| crystal | symmetry | system | method | remark | direction-averaged optical dielectric constant | zero-frequency electronic refractive index (directional average) |
|---|---|---|---|---|---|---|
| Cd4MgS4Se | R3m | +0.8% biaxial strain in the (11-20) plane | GGA-PBEsol | doubtful | 6.176 | 2.485 |